Calculated properties

[r²SCAN] low-density amorphous InGaZnO4 (5.24 g/cm³), Ga atom (bonded to 4 O; 3.98 Å from the defect) at an O vacancy with one H 2.5 Å away (charge -1; as H on metal; the missing O was bonded to 2 In and 2 Zn; the metals nearest to the vacant site are In at 1.7 Å, Zn at 1.8 Å, In at 2.1 Å, Zn at 2.3 Å and Ga at 3.4 Å) (remark: not checked against measurements; a learned potential made the glass; it may ionize in a larger cell; metals trap two of the electrons, and in HSE06 such forms are almost never as stable as charge +1; without the cell's charged background, about 0.2 eV higher per unit of positive charge; with the core hole its sign may differ): ΔEB(Ga 1s, initial state) with respect to the pristine-film Ga average = -0.28 eV, initial-state contribution to the Ga 1s binding energy shift, referenced to the same atom with no defect present = -0.03 eV
[r²SCAN] amorphous gallium zinc oxide with an atomic Ga:Zn ratio of 2:1, Ga atom (bonded to 5 O; 4.00 Å from the defect) at interstitial H (charge -1; as a hydroxyl; nearest metals Ga at 2.4 Å, Zn at 2.7 Å, Ga at 2.7 Å, Ga at 3.0 Å and Zn at 3.1 Å) (remark: not checked against measurements; a learned potential made the glass; metals trap two of the electrons; without the cell's charged background, about 0.2 eV higher per unit of positive charge; with the core hole its sign may differ): ΔEB(Ga 1s, initial state) with respect to the pristine-film Ga average = 0.12 eV, initial-state contribution to the Ga 1s binding energy shift, referenced to the same atom with no defect present = -0.33 eV
[r²SCAN] amorphous Ga-Zn oxide (Ga:Zn = 5:1), Ga atom (bonded to 4 O; 3.22 Å from the defect) at an O vacancy (charge 0; the missing O was bonded to 3 Ga; nearest metals Ga at 1.3 Å, Ga at 1.4 Å, Ga at 3.0 Å, Ga at 3.2 Å and Ga at 3.5 Å) (remark: not checked against measurements; a learned potential made the glass; includes a lasting rearrangement of the glass; with the core hole its sign may differ): ΔEB(Ga 1s, initial state) with respect to the pristine-film Ga average = 0.19 eV, initial-state contribution to the Ga 1s binding energy shift, referenced to the same atom with no defect present = 0.48 eV
[r²SCAN] amorphous indium gallium oxide with an atomic In:Ga ratio of 1:2, Ga atom (bonded to 4 O; 3.55 Å from the defect) at an O vacancy (charge +2; the missing O was bonded to 2 In and 1 Ga; nearest metals Ga at 2.2 Å, In at 2.5 Å, Ga at 2.5 Å, In at 2.9 Å and In at 3.5 Å) (remark: not checked against measurements; a learned potential made the glass; without the cell's charged background, about 0.2 eV higher per unit of positive charge; with the core hole its sign may differ): ΔEB(Ga 1s, initial state) with respect to the pristine-film Ga average = -0.21 eV, initial-state contribution to the Ga 1s binding energy shift, referenced to the same atom with no defect present = 0.09 eV
[r²SCAN] amorphous indium gallium zinc oxide with an atomic ratio of In:Ga:Zn = 1:2:1, Ga atom (bonded to 4 O; 3.30 Å from the defect) at an O vacancy holding one H (charge -1; as H on metal; the missing O was bonded to 1 In, 1 Ga and 1 Zn; nearest metals In at 1.6 Å, Zn at 1.9 Å, Ga at 2.1 Å, Ga at 3.1 Å and Ga at 3.3 Å) (remark: not checked against measurements; a learned potential made the glass; it may ionize in a larger cell; metals trap two of the electrons, and in HSE06 such forms are almost never as stable as charge +1; includes a lasting rearrangement of the glass; without the cell's charged background, about 0.2 eV higher per unit of positive charge; with the core hole its sign may differ): ΔEB(Ga 1s, initial state) with respect to the pristine-film Ga average = -0.05 eV, initial-state contribution to the Ga 1s binding energy shift, referenced to the same atom with no defect present = -0.05 eV
[r²SCAN] amorphous In-Ga oxide (In:Ga = 1:1), Ga atom (neighbours O at 1.86, 1.87 and 1.90 Å; H at 1.61 Å; nearest metal Ga at 3.18 Å; 1.61 Å from the defect) at an O vacancy holding one H (charge +1; as H on metal; the missing O was bonded to 3 In and 1 Ga; nearest metals Ga at 1.9 Å, In at 2.3 Å, In at 2.6 Å, In at 2.7 Å and Ga at 3.6 Å) (remark: not checked against measurements; a learned potential made the glass; without the cell's charged background, about 0.2 eV higher per unit of positive charge; with the core hole its sign may differ): ΔEB(Ga 1s, initial state) with respect to the pristine-film Ga average = 0.93 eV, initial-state contribution to the Ga 1s binding energy shift, referenced to the same atom with no defect present = 0.33 eV
[r²SCAN] amorphous indium gallium zinc oxide with an atomic ratio of In:Ga:Zn = 1:4:1, Ga atom (bonded to 5 O; 3.50 Å from the defect) at an O vacancy holding one H (charge +1; as H on metal; the missing O was bonded to 1 In, 2 Ga and 1 Zn; nearest metals Ga at 1.8 Å, Zn at 2.1 Å, Ga at 2.3 Å, In at 2.4 Å and Ga at 3.5 Å) (remark: not checked against measurements; a learned potential made the glass; without the cell's charged background, about 0.2 eV higher per unit of positive charge; with the core hole its sign may differ): ΔEB(Ga 1s, initial state) with respect to the pristine-film Ga average = -0.18 eV, initial-state contribution to the Ga 1s binding energy shift, referenced to the same atom with no defect present = 0.10 eV
[r²SCAN] amorphous indium gallium zinc oxide with an atomic ratio of In:Ga:Zn = 1:1:4, Ga atom (bonded to 4 O; 2.71 Å from the defect) at an O vacancy (charge +2; the missing O was bonded to 2 In and 2 Zn; nearest metals Zn at 2.2 Å, Zn at 2.2 Å, Ga at 2.7 Å, In at 2.8 Å and In at 2.9 Å) (remark: not checked against measurements; a learned potential made the glass; without the cell's charged background, about 0.2 eV higher per unit of positive charge; with the core hole its sign may differ): ΔEB(Ga 1s, initial state) with respect to the pristine-film Ga average = 0.33 eV, initial-state contribution to the Ga 1s binding energy shift, referenced to the same atom with no defect present = 0.39 eV
[r²SCAN] amorphous Ga2O3, Ga atom (bonded to 5 O; to 4 O without the defect; 2.85 Å from the defect) at interstitial H (charge -1; as a hydroxyl; nearest metals Ga at 2.4 Å, Ga at 2.5 Å, Ga at 2.6 Å, Ga at 2.6 Å and Ga at 2.9 Å) (remark: not checked against measurements; a learned potential made the glass; metals trap two of the electrons; includes a lasting rearrangement of the glass; without the cell's charged background, about 0.2 eV higher per unit of positive charge; with the core hole its sign may differ): ΔEB(Ga 1s, initial state) with respect to the pristine-film Ga average = -0.19 eV, initial-state contribution to the Ga 1s binding energy shift, referenced to the same atom with no defect present = -0.36 eV
[r²SCAN] amorphous indium gallium oxide with an atomic In:Ga ratio of 2:1, Ga atom (bonded to 5 O; 2.82 Å from the defect) at interstitial H (charge -1; as a hydroxyl; nearest metals Ga at 2.5 Å, In at 2.6 Å, In at 2.7 Å, Ga at 2.8 Å and In at 3.5 Å) (remark: not checked against measurements; a learned potential made the glass; it may ionize in a larger cell; metals trap two of the electrons, and in HSE06 such forms are almost never as stable as charge +1; without the cell's charged background, about 0.2 eV higher per unit of positive charge; with the core hole its sign may differ): ΔEB(Ga 1s, initial state) with respect to the pristine-film Ga average = 0.00 eV, initial-state contribution to the Ga 1s binding energy shift, referenced to the same atom with no defect present = 0.12 eV
[r²SCAN] amorphous In-Ga-Zn oxide (In:Ga:Zn = 2:3:1), Ga atom (bonded to 4 O; 3.22 Å from the defect) at an O vacancy holding two H (charge 0; as two H on metals; the missing O was bonded to 1 In and 2 Ga; nearest metals Ga at 2.0 Å, In at 2.1 Å, Ga at 2.5 Å, In at 3.0 Å and Ga at 3.4 Å) (remark: not checked against measurements; a learned potential made the glass; with the core hole its sign may differ): ΔEB(Ga 1s, initial state) with respect to the pristine-film Ga average = -0.10 eV, initial-state contribution to the Ga 1s binding energy shift, referenced to the same atom with no defect present = -0.01 eV
[r²SCAN] amorphous gallium zinc oxide with an atomic Ga:Zn ratio of 1:1, Ga atom (bonded to 4 O; 3.90 Å from the defect) at an O vacancy holding one H (charge +1; as H on metal; the missing O was bonded to 1 Ga and 2 Zn; nearest metals Zn at 1.7 Å, Zn at 2.0 Å, Ga at 2.9 Å, Ga at 3.0 Å and Ga at 3.4 Å) (remark: not checked against measurements; a learned potential made the glass; without the cell's charged background, about 0.2 eV higher per unit of positive charge; with the core hole its sign may differ): ΔEB(Ga 1s, initial state) with respect to the pristine-film Ga average = -0.08 eV, initial-state contribution to the Ga 1s binding energy shift, referenced to the same atom with no defect present = -0.15 eV
[r²SCAN] amorphous In-Ga-Zn oxide (In:Ga:Zn = 2:1:3), Ga atom (bonded to 4 O; 3.34 Å from the defect) at an O vacancy holding one H (charge -1; as H on metal; the missing O was bonded to 1 In and 3 Zn; nearest metals In at 1.6 Å, Zn at 2.0 Å, Zn at 2.0 Å, Zn at 2.2 Å and Zn at 3.1 Å) (remark: not checked against measurements; a learned potential made the glass; it may ionize in a larger cell; metals trap two of the electrons, and in HSE06 such forms are almost never as stable as charge +1; without the cell's charged background, about 0.2 eV higher per unit of positive charge; with the core hole its sign may differ): ΔEB(Ga 1s, initial state) with respect to the pristine-film Ga average = -0.04 eV, initial-state contribution to the Ga 1s binding energy shift, referenced to the same atom with no defect present = -0.16 eV
[r²SCAN] amorphous indium gallium zinc oxide with an atomic ratio of In:Ga:Zn = 5:1:6, Ga atom (with a share of the trapped electrons; neighbours O at 1.84, 1.86 and 1.94 Å; nearest metal Zn at 2.65 Å; 1.41 Å from the defect) at an O vacancy (charge 0; the missing O was bonded to 1 In, 1 Ga and 2 Zn; nearest metals Ga at 1.4 Å, Zn at 1.6 Å, Zn at 1.7 Å, In at 2.7 Å and Zn at 3.3 Å) (remark: not checked against measurements; a learned potential made the glass; with the core hole its sign may differ): ΔEB(Ga 1s, initial state) with respect to the pristine-film Ga average = 0.52 eV, initial-state contribution to the Ga 1s binding energy shift, referenced to the same atom with no defect present = 0.38 eV
[r²SCAN] amorphous indium gallium zinc oxide with an atomic ratio of In:Ga:Zn = 1:1:2, Ga atom (bonded to 4 O; 2.43 Å from the defect) at interstitial H (charge -1; as H on metal; nearest metals Ga at 1.7 Å, Zn at 1.8 Å, Zn at 2.3 Å, Ga at 2.4 Å and Ga at 3.5 Å) (remark: not checked against measurements; a learned potential made the glass; usually not the lowest form at this charge; without the cell's charged background, about 0.2 eV higher per unit of positive charge; with the core hole its sign may differ): ΔEB(Ga 1s, initial state) with respect to the pristine-film Ga average = -0.15 eV, initial-state contribution to the Ga 1s binding energy shift, referenced to the same atom with no defect present = -0.15 eV
[r²SCAN] amorphous indium gallium zinc oxide with an atomic ratio of In:Ga:Zn = 1:3:2, Ga atom (bonded to 6 O; 3.89 Å from the defect) at interstitial H (charge +1; as a hydroxyl; nearest metals Zn at 2.3 Å, In at 2.6 Å, Ga at 2.8 Å, Zn at 2.9 Å and Ga at 2.9 Å) (remark: not checked against measurements; a learned potential made the glass; includes a lasting rearrangement of the glass; without the cell's charged background, about 0.2 eV higher per unit of positive charge; with the core hole its sign may differ): ΔEB(Ga 1s, initial state) with respect to the pristine-film Ga average = -0.48 eV, initial-state contribution to the Ga 1s binding energy shift, referenced to the same atom with no defect present = -0.04 eV
[r²SCAN] amorphous indium gallium zinc oxide with an atomic ratio of In:Ga:Zn = 3:2:1, Ga atom (bonded to 5 O; to 4 O without the defect; 2.63 Å from the defect) at an O vacancy holding two H (charge +2; as one H on metal and a hydroxyl; the missing O was bonded to 3 In and 1 Ga; nearest metals In at 2.1 Å, In at 2.2 Å, Ga at 2.4 Å, In at 2.4 Å and Ga at 3.7 Å) (remark: not checked against measurements; a learned potential made the glass; without the cell's charged background, about 0.2 eV higher per unit of positive charge; with the core hole its sign may differ): ΔEB(Ga 1s, initial state) with respect to the pristine-film Ga average = -0.12 eV, initial-state contribution to the Ga 1s binding energy shift, referenced to the same atom with no defect present = 0.06 eV
[r²SCAN] amorphous indium gallium oxide with an atomic In:Ga ratio of 1:5, Ga atom (bonded to 4 O; to 5 O without the defect; 3.67 Å from the defect) at an O vacancy (charge 0; the missing O was bonded to 3 Ga; nearest metals Ga at 1.5 Å, Ga at 1.8 Å, Ga at 2.4 Å, Ga at 2.9 Å and In at 3.6 Å) (remark: not checked against measurements; a learned potential made the glass; with the core hole its sign may differ): ΔEB(Ga 1s, initial state) with respect to the pristine-film Ga average = -0.05 eV, initial-state contribution to the Ga 1s binding energy shift, referenced to the same atom with no defect present = -0.02 eV
[r²SCAN] amorphous indium gallium zinc oxide with an atomic ratio of In:Ga:Zn = 2:1:1, Ga atom (with a share of the trapped electrons; neighbours O at 1.88, 1.91 and 2.06 Å; nearest metal In at 2.65 Å; 1.59 Å from the defect) at an O vacancy with one H 2.9 Å away (charge -1; as H on metal; the missing O was bonded to 2 In, 1 Ga and 1 Zn; the metals nearest to the vacant site are Ga at 1.6 Å, In at 1.9 Å, Zn at 2.3 Å, In at 2.3 Å and Zn at 3.0 Å) (remark: not checked against measurements; a learned potential made the glass; it may ionize in a larger cell; metals trap two of the electrons, and in HSE06 such forms are almost never as stable as charge +1; without the cell's charged background, about 0.2 eV higher per unit of positive charge; with the core hole its sign may differ): ΔEB(Ga 1s, initial state) with respect to the pristine-film Ga average = 0.20 eV, initial-state contribution to the Ga 1s binding energy shift, referenced to the same atom with no defect present = -0.13 eV
[r²SCAN] amorphous indium gallium oxide with an atomic In:Ga ratio of 3:1, Ga atom (bonded to 4 O; 2.26 Å from the defect) at an O vacancy (charge +2; the missing O was bonded to 2 In and 1 Ga; nearest metals Ga at 2.3 Å, In at 2.5 Å, In at 2.5 Å, Ga at 2.6 Å and In at 2.9 Å) (remark: not checked against measurements; a learned potential made the glass; without the cell's charged background, about 0.2 eV higher per unit of positive charge; with the core hole its sign may differ): ΔEB(Ga 1s, initial state) with respect to the pristine-film Ga average = 0.23 eV, initial-state contribution to the Ga 1s binding energy shift, referenced to the same atom with no defect present = -0.09 eV
[r²SCAN] amorphous indium gallium zinc oxide with an atomic ratio of In:Ga:Zn = 4:1:1, Ga atom (neighbours O at 1.82, 1.86 and 1.86 Å; H at 1.65 Å; nearest metal In at 3.14 Å; 1.65 Å from the defect) at an O vacancy holding one H (charge +1; as H on metal; the missing O was bonded to 2 In, 1 Ga and 1 Zn; nearest metals Ga at 1.9 Å, In at 2.3 Å, Zn at 2.5 Å, In at 2.7 Å and In at 3.9 Å) (remark: not checked against measurements; a learned potential made the glass; without the cell's charged background, about 0.2 eV higher per unit of positive charge; with the core hole its sign may differ): ΔEB(Ga 1s, initial state) with respect to the pristine-film Ga average = 0.44 eV, initial-state contribution to the Ga 1s binding energy shift, referenced to the same atom with no defect present = 0.40 eV
[r²SCAN] amorphous gallium zinc oxide with an atomic Ga:Zn ratio of 1:2, Ga atom (with a share of the trapped electrons; neighbours O at 1.87, 1.89 and 1.93 Å; nearest metal Zn at 2.43 Å; 4.1 Å from the defect) at interstitial H (charge -1; as a hydroxyl; nearest metals Ga at 2.3 Å, Zn at 2.4 Å, Zn at 2.6 Å, Zn at 2.7 Å and Zn at 3.0 Å) (remark: not checked against measurements; a learned potential made the glass; metals trap two of the electrons, and in HSE06 such forms are almost never as stable as charge +1; includes a lasting rearrangement of the glass; without the cell's charged background, about 0.2 eV higher per unit of positive charge; with the core hole its sign may differ): ΔEB(Ga 1s, initial state) with respect to the pristine-film Ga average = -0.50 eV, initial-state contribution to the Ga 1s binding energy shift, referenced to the same atom with no defect present = -0.29 eV